First-principles data

| Compound | Symmetry | System | Theory | Remark | Result |
|---|---|---|---|---|---|
| CeAgAuGa2 | P4/nmm | - | DFT-PBEsol | - | density of states within about 0.2 eV of the Fermi level 2.038 states/eV per atom; spin polarisation near the Fermi level 63.20 %; largest spin moment on one atom 0.667 μB |
| Gd$_{3}$O$_{2}$F$_{4}$ | #139 | - | DFT-r2SCAN | - | bulk modulus 137 GPa |
| tantalum molybdenum boride (TaMo$_{2}$B$_{2}$) | #127 | +2.4% biaxial strain in the (001) plane | DFT-HSE06 | - | calculated band gap 0.00 eV |
| NbWMoS6 | P3m1 | -1.5% uniaxial strain along [11-20] | DFT-r2SCAN | - | density of states within about 0.2 eV of the Fermi level 0.285 states/eV per atom |
| Pb3Sb2O8 | C2/m | - | rev-vdW-DF2 | - | volume 16.3 Å³ per atom |
| intermetallic PdIn$_{4}$ | #88 | - | PET-OMat-S (machine-learned potential) | - | formation energy -0.22 eV per atom |
| Ca5Pt4 | C2/m | - | DFT-PBEsol | - | volume 23.3 Å³ per atom |
| strontium lutetium indium oxide (Sr$_{2}$LuIn$_{3}$O$_{8}$) | #166 | - | DFT-PBEsol | - | formation energy -2.32 eV per atom |
| CI$_{2}$OS | #14 | - | HSE06+D3(BJ) | - | calculated band gap 2.90 eV |
| AgCdAsS$_{4}$ | #82 | - | PET-OMat-S+D3(BJ) (machine-learned potential) | - | elastic constant C44 14.21 GPa; Poisson's ratio (Hill average) 0.360; longitudinal speed of sound in a polycrystal 3.103 km/s; transverse speed of sound in a polycrystal 1.453 km/s; elastic Debye temperature 167.8 K |
| intermetallic Sc$_{4}$Pt$_{3}$In | #166 | - | PET-OMat-S (machine-learned potential) | without LO-TO splitting | highest zone-center phonon frequency 234 cm⁻¹ |
| Pb$_{6}$HgSTe$_{6}$ | #160 | - | PET-OMAD-S (machine-learned potential) | - | volume 31.3 Å³ per atom |